Task: estimate the r²SCAN+rVV10//rev-vdW-DF2 result for the reaction AlH(EtCp)* → Al(EtCp)* + H* on Al/Ru-terminated RuAl(110) (remark: this method puts whole depositions too far uphill; an adsorbate's ring lies on the surface, and has nearly left its metal; the slab's lower magnetic state isn't used).
Answer: reaction energy relative to isolated adsorbed species, without coadsorbate interactions -0.17 eV

Q: What does r²SCAN+rVV10 give for the etch step (*Si)2(*SiH)SiH + Br(g) → (*Si)2(*SiH)Si• + HBr(g) (Br• taking H) on Si(100)-(2×1), with one H on each dimer atom (1.18 nm² cell) (remark: not checked against measurements; the product is barely a minimum; without the halogen atom's spin-orbit coupling)?
A: The ΔE (separated reactants → adsorbed products) is -0.81 eV.

Q: What does RPBE//rev-vdW-DF2 give for the reaction Mo(N(CH3)2)4* → Mo(N(CH3)2)3* + N(CH3)2* on Si-terminated Mo5Si3(110) (remark: this method puts whole depositions too far uphill)?
A: The reaction energy relative to isolated adsorbed species, without coadsorbate interactions is -0.83 eV.

Task: estimate the optB88-vdW//rev-vdW-DF2 result for the reaction Al(N(CH3)2)I2* → AlI2* + N(CH3)2* on Al/Cu-terminated θ-CuAl2(101) (remark: this method puts whole depositions too far uphill).
Answer: reaction energy relative to isolated adsorbed species, without coadsorbate interactions 0.45 eV

Q: What does HSE06-D3(BJ)//r²SCAN+rVV10 give for the reaction O-H* + LaCp3 → O-La(C5H5)2* + CpH (first ligand exchange) on hydroxylated α-Al2O3(0001), with 15.3 bridging OH per nm² (1.37 nm² cell) (remark: not checked against measurements)?
A: The energy of reaction ΔEr (reactants and products both separated) is -0.91 eV, the energy of the adsorbed products relative to the separated reactants, prior to desorption is -1.38 eV and the energy change on desorption of the product molecule (adsorbed → gas) is 0.47 eV.

Q: What does rev-vdW-DF2//r²SCAN+rVV10 give for the reaction Et* → CH2=CH2* + H* (ligand's decomposition on a metal; following C2H6 → Et* + H) on Ta(110) surface, no adsorbates or surface termination groups (lateral cell area of 1.23 nm²) (remark: not checked against measurements)?
A: The E_rxn is -0.47 eV and the ΔE_rxn, product at the best site found is -1.00 eV.

Q: What does r²SCAN+rVV10 give for the reaction Mg-O + HF → Mg-F + H-O of one molecule with one Mg-O bond in amorphous MgAl2O4 (at one 1.96 Å bond picked for a low transition state, with the attacked Mg bonded to 5 O, and the leaving O to 2 Al and 1 Mg at angles of 109° and 133° to the bond) (remark: this method missed its lab check on reaction energies; a learned potential made the glass; other bonds change too; the search is unsure in glasses with a metal; the attacked bond doesn't fully break)?
A: The ΔEr with respect to the isolated gas molecule and the empty glass host (exothermic if < 0) is -0.79 eV.

Task: estimate the r²SCAN+rVV10//rev-vdW-DF2 result for the reaction Ni(CH3CH(CH2)CH3)Cl* → Ni(CH3C(CH2)CH3)Cl* + H* on Al-terminated NiAl(100) (remark: this method puts whole depositions too far uphill; a bond is so stretched that an adsorbate may be little more than its pieces).
Answer: reaction energy relative to isolated adsorbed species, without coadsorbate interactions -0.28 eV

Q: What does rev-vdW-DF2 give for the dissociation of adsorbed SiFI into adsorbed SiI and F on Si/Ti-terminated C54 TiSi2(131) (a < b < c setting) (remark: not checked against measurements)?
A: The reaction energy relative to isolated adsorbed species, without coadsorbate interactions is -0.61 eV.

Q: What does rev-vdW-DF2 on r²SCAN+rVV10 geometries give for the reaction Si-N + HBr → Si-Br + H-N of one molecule with one Si-N bond in SiBCN glass (H atomic fraction 8%, model stoichiometry Si28B24N54C8H10) (a single bond of length 1.76 Å selected for low TS energy, target Si bound to 4 N, departing N bound to 1 H plus 2 Si at 123° and 123° from the bond) (remark: the same calculation in r2SCAN+rVV10 missed its lab check on reaction energies; the glass is a bond-switching model; this glass's gap and easiest reactions may be those of defects; the molecule splits at another bond first; the attacked bond doesn't fully break)?
A: The ΔEr with respect to the isolated gas molecule and the empty glass host (exothermic if < 0) is -0.98 eV.

Q: What does optB88-vdW//rev-vdW-DF2 give for the decomposition of adsorbed Al(N(CH3)2)Cl2 to adsorbed AlCl2 and N(CH3)2 on aluminum-terminated Ni2Al3(10-11) (remark: this method puts whole depositions too far uphill)?
A: The reaction energy relative to isolated adsorbed species, without coadsorbate interactions is 0.39 eV.

Task: estimate the optB88-vdW//rev-vdW-DF2 result for I transfer from adsorbed SiI2N(CH3)2 to the Mo/Si-terminated tetragonal MoSi2(110) surface to give SiIN(CH3)2* and I* (remark: not checked against measurements; an adsorbate has partly split).
Answer: reaction energy relative to isolated adsorbed species, without coadsorbate interactions -0.16 eV

Task: estimate the RPBE//rev-vdW-DF2 result for the reaction Hf(cyclo[CCHCHCHCH])(N(CH3)2)3* → Hf(N(CH3)2)3* + cyclo[CCHCHCHCH]* on Hf/N-terminated HfN(100) (remark: this method puts whole depositions too far uphill; an adsorbate's ring lies on the surface, and has nearly left its metal).
Answer: reaction energy relative to isolated adsorbed species, without coadsorbate interactions 0.53 eV

Task: estimate the rev-vdW-DF2 result for the dissociation of adsorbed HCHO into adsorbed CH2 and O on C6H6-precovered Mo(110) (1.7 C6H6 per nm²) (lateral cell area: 1.75 nm²) (remark: not checked against measurements).
Answer: reaction energy relative to isolated adsorbed species, without coadsorbate interactions -1.60 eV

Task: estimate the r²SCAN+rVV10//rev-vdW-DF2 result for the surface reaction Si2H6* → SiH3SiH2* + H* over PtSi(011), Si-terminated, axes b < a < c, with a preadsorbed Cl density of 6.3 per nm² (lateral cell area: 1.58 nm²) (remark: not checked against measurements; the surface itself rearranges).
Answer: reaction energy relative to isolated adsorbed species, without coadsorbate interactions 0.06 eV

Task: estimate the r²SCAN+rVV10 result for the etch step (*Ge)(*GeH)GeBr2 → the surface without it + GeBr2(g) (GeBr2 leaving; once the site has reacted with 1 HBr) on Ge(110) with a monolayer of H (one on each outermost Ge atom) (1.36 nm² slab model) (remark: this method missed its lab check on desorption).
Answer: reaction energy ΔE with the products at infinite separation 0.72 eV and energy required to desorb the volatile reaction product 0.66 eV

Q: What does HSE06-D3(BJ)//r²SCAN+rVV10 give for the etch step ClF3(g) → ClF2 (on 2 N) + F (on 1 Si), with the surface's N-Si and N-Si parted (ClF3 breaking its Cl-F bond) on pristine β-Si3N4(10-10) (1.32 nm² slab model) (remark: not checked against measurements)?
A: The product energy minus the sum of the isolated reactant energies is -5.25 eV.

Q: What does rev-vdW-DF2//r²SCAN+rVV10 give for the reaction HCl(g) → Cl* + H* (dissociative adsorption; Cl goes to the Al adatom and H to the N rest atom) at an adatom and the nearest rest atom (bare Al and bare N) on AlN (000-1) surface, 2×2, Al adatoms, otherwise adsorbate-free (lateral cell area of 1.00 nm²) (remark: not checked against measurements)?
A: The reaction energy with the separated reactants as the zero of energy, to the product is -3.98 eV.

Task: estimate the rev-vdW-DF2 result for the reaction Me-amd* → CH3NC(CH3)NCH2* + H* on Ru(10-15) precovered with 23.6 B per nm² (1.35 nm² cell, Me-amd: N,N'-dimethylacetamidinate) (remark: not checked against measurements; the surface itself rearranges; the layer rearranges into a higher form than its reference, and a lower one may exist; the search may have missed a lower arrangement of the layer).
Answer: reaction energy relative to isolated adsorbed species, without coadsorbate interactions -0.91 eV

Q: What does rev-vdW-DF2 give for the reaction TiF2* → TiF* + F* on Al-terminated γ-TiAl(110) precovered with 17.5 Al per nm² (lateral cell area: 1.37 nm²) (remark: this method puts whole depositions too far uphill)?
A: The reaction energy relative to isolated adsorbed species, without coadsorbate interactions is 0.09 eV.

Task: estimate the RPBE//rev-vdW-DF2 result for the reaction HfCpCl3* + SiH3* → HfCpCl2* + SiH3Cl* on Si-terminated HfSi(210) (axes b < c < a) (remark: this method puts whole depositions too far uphill).
Answer: reaction energy relative to isolated adsorbed species, without coadsorbate interactions -0.10 eV

Q: What does RPBE//rev-vdW-DF2 give for HCOOH* + Cl* → HCOO* + HCl* on Rh(211) predosed to 5.6 Cl per nm² (lateral cell area: 1.07 nm²) (remark: not checked against measurements)?
A: The reaction energy relative to isolated adsorbed species, without coadsorbate interactions is 0.60 eV.

Task: estimate the HSE06-D3(BJ)//r²SCAN+rVV10 result for the reaction O-H* + HfCl4 → O-HfCl3* + HCl (first ligand exchange) on monoclinic HfO2(-111) bearing 2.3 terminal OH, 2.3 bridging OH and 2.3 H2O per nm² (hydroxylated) (lateral cell size 1.31 nm²) (remark: not checked against measurements; other bonds change too).
Answer: energy of reaction ΔEr (reactants and products both separated) -1.56 eV

Task: estimate the RPBE//r²SCAN+rVV10 result for the reaction Ge2H6(g) + H* → GeH3* + GeH4(g) (exchange with a surface group; the molecule's Ge atom gives one of its own H atoms to the leaving group, and takes the surface's) at a surface Sn atom next to Ge on hydrogen-terminated Ge(001)-2×1 surface (lateral cell area of 2.56 nm²) (remark: not checked against measurements; the path's product lies well above the lowest).
Answer: E_rxn (separated products vs. separated reactants) 0.75 eV, ΔE_rxn from the separated reactants to the adsorbed products, prior to desorption 0.89 eV and energy needed to release the adsorbed product into the gas phase -0.14 eV